## a-Al₂O₃ slab with 7.2 surface OH per nm², reaction O-[C3H9Si]* + InMe3 → O-InMe2* + [C3H9Si]Me (InMe3 = trimethylindium) at a full inhibitor layer of (dimethylamino)trimethylsilane (bound by SiMe3(NMe2) + H* → SiC3H9* + C2H7N; 2.7 per nm²), less one molecule per cell,, lateral cell area 1.11 nm², under 10 Pa of gas
transition-state theory on HSE06-D3(BJ)//r²SCAN+rVV10 results
remark: not checked against measurements; its electronic state is in doubt; one patch of a glass that a learned potential made; the slab has a lower form; with estimated vibrations
log10(r_net / s⁻¹) per site at 150 °C, competing reactions neglected: -31.6
log10(r_net / s⁻¹) per site at 250 °C, competing reactions neglected: -25.8
log10(r_net / s⁻¹) per site at 350 °C, competing reactions neglected: -22.1

## Cu(111) (clean surface), reaction [C5H7O2]* + Ru(PhEt)(Et-chd) → [C5H7O2]Ru(PhEt)* + Et-chd (Ru(PhEt)(Et-chd) = (1-ethyl-1,4-cyclohexadiene)(ethylbenzene)ruthenium) at a full inhibitor layer of acetylacetone (enol) (bound by Hacac → C5H7O2* + ½ H2; 2.7 per nm²), less one molecule per cell,, lateral cell area 1.48 nm², under 10 Pa of gas
transition-state theory on r²SCAN+rVV10 results
remark: not checked against measurements; from a constrained structure, not a true saddle; the constraint may raise the top; the true top may be higher; with estimated vibrations
log10(r_net / s⁻¹) per site at 150 °C, competing reactions neglected: -7.3
log10(r_net / s⁻¹) per site at 250 °C, competing reactions neglected: -5.8
log10(r_net / s⁻¹) per site at 350 °C, competing reactions neglected: -4.7

## amorphous HfO2 with 6.7 OH per nm², reaction O-H* + HfI4 → O-HfI3* + HI at a full inhibitor layer of (dimethylamino)trimethylsilane (bound by SiMe3(NMe2) + H* → SiC3H9* + C2H7N; 2.5 per nm²), less one molecule per cell,, 1.19 nm² cell, gas at 10 Pa
transition-state theory on r²SCAN+rVV10 results
remark: not checked against measurements; a higher saddle may lie on the way; a lower path may exist; from a constrained structure, not a true saddle; one patch of a glass that a learned potential made; the rate leaves out the wait in a deeper state, so may be far too fast; the top may be a constrained point on the way into the layer; with estimated vibrations
log10(r_net / s⁻¹) per site at 150 °C, competing reactions neglected: 0.9

## a-WO₃ surface (4.1 OH nm⁻²) representing the native oxide of tungsten, reaction Si(nPr)(OMe)3 → Si(nPr)(OMe)2* + OMe* (Si(nPr)(OMe)3 = trimethoxy(propyl)silane), lateral cell area 1.46 nm², under 10 Pa of gas
transition-state theory on ωB97M-V//r²SCAN+rVV10 results
remark: r2SCAN+rVV10 missed its lab check on sticking probabilities; a higher saddle may lie on the way; an unconfirmed saddle; from a constrained structure, not a true saddle; one patch of a glass that a learned potential made; the product can fall back, so it assumes a further step that takes 1 s; with estimated vibrations
log10(r_net / s⁻¹) per site at 150 °C, competing reactions neglected: -5.2
log10(r_net / s⁻¹) per site at 250 °C, competing reactions neglected: -7.7
log10(r_net / s⁻¹) per site at 350 °C, competing reactions neglected: -9.5
log10(r_net / s⁻¹) per site at 450 °C, competing reactions neglected: -10.7